I/Ge(100), coverage 7.8 I nm⁻², adsorbed on the clean p(2×2) buckled-dimer reconstruction, reaction HI(g) → I(surface) + 1/2 H2(g), 1.28 nm² supercell
functional: r2SCAN+rVV10
remark: this method missed its lab check on metals; a rebuilt layer, which a real surface needn't reach
mean reaction energy (from zero up to this coverage): -1.24 eV